First-principles data

CaLaIn2 (space group P4/mmm)
functional: r²SCAN
quadrupole coupling size (La): 33.4 MHz
highest NQR line (La): 7.16 MHz
field gradient Vzz (In): 4.36 ×10²¹ V/m²
field gradient's asymmetry (In): 0.17
quadrupole coupling size (In): 81.3 MHz
highest NQR line (In): 13.5 MHz

TlBaIO6 (space group P-31c)
functional: r²SCAN
quadrupole coupling size (O): 8.49 MHz
highest NQR line (O): 2.43 MHz